Calculated properties

We ran r2SCAN + harmonic transition-state theory on F<sub>i</sub> diffusion in IrSi (Pnma) (F on the Si site with that Si atom displaced, slowest direction, along [001]) (remark: not checked against measurements; the barrier along one axis is at rougher settings; one hop wasn't confirmed by a DFT saddle, so a barrier may be higher; most of the impurity would be trapped at vacancies, so a measured diffusivity would be lower) and found that its base-10 logarithm of the diffusivity D (m²/s) at 100 °C is -24.3, its base-10 logarithm of the diffusivity D (m²/s) at 400 °C is -16.2, its base-10 logarithm of the diffusivity D (m²/s) at 800 °C is -12.5, its diffusion activation energy Q (from the slope of the Arrhenius plot at 400 °C) is 1.35 eV and its log10 of the diffusion pre-exponential factor D<sub>0</sub> (m²/s) at 400 °C is -6.1.

When B migration by the interstitial mechanism in TaSi2 (P6222) (in the fastest direction, within the (001) plane) is calculated with r2SCAN+rVV10 + harmonic transition-state theory on rescaled r2SCAN geometries and vibrations (remark: not checked against measurements; most of the impurity would be trapped at vacancies, so a measured diffusivity would be lower), the base-10 logarithm of the diffusivity D (m²/s) at 100 °C is -33.5, the base-10 logarithm of the diffusivity D (m²/s) at 400 °C is -21.1, the base-10 logarithm of the diffusivity D (m²/s) at 800 °C is -15.3, the diffusion activation energy Q (from the slope of the Arrhenius plot at 400 °C) is 2.06 eV and the log10 of the diffusion pre-exponential factor D<sub>0</sub> (m²/s) at 400 °C is -5.7.

When O<sub>i</sub> diffusion in CV (Fm-3m) (host C pushed off its site and replaced by O in the relaxed initial state) is calculated with r2SCAN + harmonic transition-state theory (remark: not checked against measurements; run without spin, though r2SCAN would give the crystal moments; a lower path may have been missed; most of the impurity would be trapped at vacancies, so a measured diffusivity would be lower), the base-10 logarithm of the diffusivity D (m²/s) at 100 °C is -60.7, the base-10 logarithm of the diffusivity D (m²/s) at 400 °C is -36.8, the base-10 logarithm of the diffusivity D (m²/s) at 800 °C is -25.7, the diffusion activation energy Q (from the slope of the Arrhenius plot at 400 °C) is 3.97 eV and the log10 of the diffusion pre-exponential factor D<sub>0</sub> (m²/s) at 400 °C is -7.1.

We ran r2SCAN + harmonic transition-state theory on O migration by the interstitial mechanism in MoSi2 (I4/mmm) (in the fastest direction, within the (001) plane) (remark: not checked against measurements) and found that its base-10 logarithm of the diffusivity D (m²/s) at 100 °C is -17.9, its base-10 logarithm of the diffusivity D (m²/s) at 400 °C is -12.5, its base-10 logarithm of the diffusivity D (m²/s) at 800 °C is -9.9, its diffusion activation energy Q (from the slope of the Arrhenius plot at 400 °C) is 0.90 eV and its log10 of the diffusion pre-exponential factor D<sub>0</sub> (m²/s) at 400 °C is -5.7.

We ran r2SCAN+rVV10 + harmonic transition-state theory on rescaled r2SCAN geometries and vibrations on He<sub>i</sub> diffusion in CTa (Fm-3m) (remark: not checked against measurements; the barrier differs much at the rougher settings that chose the path; most of the impurity would be trapped at vacancies, so a measured diffusivity would be lower) and found that its base-10 logarithm of the diffusivity D (m²/s) at 100 °C is -15.4, its base-10 logarithm of the diffusivity D (m²/s) at 400 °C is -11.3, its base-10 logarithm of the diffusivity D (m²/s) at 800 °C is -9.3, its diffusion activation energy Q (from the slope of the Arrhenius plot at 400 °C) is 0.69 eV and its log10 of the diffusion pre-exponential factor D<sub>0</sub> (m²/s) at 400 °C is -6.1.

We ran r2SCAN+rVV10 + harmonic transition-state theory on rescaled r2SCAN geometries and vibrations on Cl<sub>i</sub> diffusion in NNb<sub>2</sub> (P-31m) (Cl on the N site with that N atom displaced, slowest direction, along [001]) (remark: not checked against measurements; the lowest interstitial has a host atom off its site, which may take a high barrier to reach; in the undisturbed crystal it would dissolve less, bind to vacancies more strongly and perhaps move faster; the small cell strains the saddle, raising its energy; most of the impurity would be trapped at vacancies, so a measured diffusivity would be lower; reaching this path from the most stable site may cost more) and found that its base-10 logarithm of the diffusivity D (m²/s) at 100 °C is -44.0, its base-10 logarithm of the diffusivity D (m²/s) at 400 °C is -27.4, its base-10 logarithm of the diffusivity D (m²/s) at 800 °C is -19.7, its diffusion activation energy Q (from the slope of the Arrhenius plot at 400 °C) is 2.76 eV and its log10 of the diffusion pre-exponential factor D<sub>0</sub> (m²/s) at 400 °C is -6.7.

When O<sub>i</sub> diffusion in Re (P6<sub>3</sub>/mmc) (along the slowest direction, in the (001) plane) is calculated with PBEsol + harmonic transition-state theory on rescaled r2SCAN geometries and vibrations (remark: the same calculation in r2SCAN missed its lab check on diffusivities; reaching this path from the most stable site may cost more), the base-10 logarithm of the diffusivity D (m²/s) at 100 °C is -26.2, the base-10 logarithm of the diffusivity D (m²/s) at 400 °C is -17.3, the base-10 logarithm of the diffusivity D (m²/s) at 800 °C is -13.1, the diffusion activation energy Q (from the slope of the Arrhenius plot at 400 °C) is 1.49 eV and the log10 of the diffusion pre-exponential factor D<sub>0</sub> (m²/s) at 400 °C is -6.1.